| formula | space group | system | experimental value | method | remark | net moment [μB/atom] |
|---|---|---|---|---|---|---|
| rhombohedral H6MnNa3 | #148 | (11-20) biaxial strain, ε∥ = -3.6%, ε⊥ = 0 | - | r²SCAN+rVV10 | - | 0.20 |
| monoclinic AgNi4 | #12 | - | - | LDA (VWN) | - | 0.45 |
| trigonal Ba3CaFeO9Ru | #156 | - | - | DFT-PBEsol | doubtful: two programs disagree under PBEsol | 0.00 |
| hexagonal B2Fe | #191 | - | - | OFR2 | - | 0.23 |
| trigonal CoO2Se2Sr2Zn | #156 | - | - | LDA+U | not the ground state | 0.38 |
| cubic GeTe8V4 | #216 | - | - | DFT-HSE06 | - | 0.57 |
| HfCo2Ga | Fm-3m | - | saturation moment per atom = 0.135 μB (L2_1) | DFT-PBEsol | - | 0.25 |
| orthorhombic CrHfN3Ti | #44 | - | - | DFT-HSE06 | - | 0.40 |
| CoAg7 | I4/mmm | - | - | DFT-PBEsol | not the ground state | 0.21 |
| PtCo2Pd | P4mm | - | - | WC | - | 1.02 |
| tetragonal Co2HgPt8Zn | #139 | - | - | DFT-HSE06 | - | 0.47 |
| trigonal CaMn2P2 | #164 | [0001] axis strained by +1.5%, remaining dimensions unchanged | - | HISS | - | 2.00 |
| hexagonal AsTi | #187 | - | - | TPSS | - | 0.41 |
| orthorhombic CrNi5 | #65 | at the lattice parameters of WNi5 | - | vdW-DF-C09 | - | 0.27 |
| PdNiF6 | R-3 | +1.5% shear strain between [0001] and [11-20] | unstrained PdNiF6 (LiSbF6 type, R-3): saturation moment per atom = 0.177 μB (4.2 K, magnetization vs 1/H) | r²SCAN+rVV10 | - | 0.25 |
| monoclinic Br2CoF2K2 | #12 | biaxial ε∥ = +1%, (001) plane | - | DFT-HSE06 | - | 0.43 |